compound; symmetry; case; method; result
ReGa26As27; F-43m, cubic; -; r2SCAN; "shear elastic modulus 47 GPa; elastic modulus 116 GPa"
Hf3Te2; I4/mmm; -; r2SCAN+D4; "shear elastic modulus 34 GPa; elastic modulus 83 GPa"
ferberite (iron tungstate); -; -; r2SCAN+U; energy to create one oxygen vacancy on a crystal facet 4.70 eV
ScHfSn; P4/nmm; -; r2SCAN; "density 8.13 g/cc; formation energy with respect to competing phases 6 meV/atom; cohesive energy per atom 5.11 eV atom⁻¹; D(EF) 0.52 per eV per atom"
B13AsSe14; R3, rhombohedral; no spin; r2SCAN+D4; formation energy from the elements -0.11 eV atom⁻¹
Cu2InGaSeS3; P1; -; r2SCAN; formation energy from the elements -0.64 eV atom⁻¹
Gd3Cu2ZnSb4; I-42d, tetragonal; -; r2SCAN; "density 8.41 g/cc; formation energy with respect to competing phases 107 meV/atom; cohesive energy per atom 3.89 eV atom⁻¹; D(EF) 0.34 per eV per atom"
Mg8CrPd40Sb7; I4/mmm, tetragonal; -; r2SCAN; "shear elastic modulus 47 GPa; elastic modulus 126 GPa"
Bi2SnS4; R-3m; -; r2SCAN+rVV10; bulk modulus B0 39 GPa
Co24Pt5; I-43m; -; r2SCAN; magnetic moment per atom 1.61 μB per atom
CrCo4; I4/m, tetragonal; -; r2SCAN; formation energy from the elements 0.16 eV atom⁻¹
RhTa3S6; P6322; (0001) surface; r2SCAN+rVV10; surface energy σ 0.89 J/m²